DFT results

Q: What does r2SCAN with HSE06 band edges give for a N(O) center in InAlO3 [P6_3/mmc, no. 194] (Wyckoff position 4f (1/3, 2/3, 0.09))?
A: The trap level Et − Ev (2+/1+) is 0.87 eV, the trap depth Ec − Et (2+/1+) is 3.18 eV, the trap level Et − Ev (1+/0) is 1.14 eV, the trap depth Ec − Et (1+/0) is 2.91 eV, the trap level Et − Ev (0/1-) is 1.92 eV and the trap depth Ec − Et (0/1-) is 2.14 eV.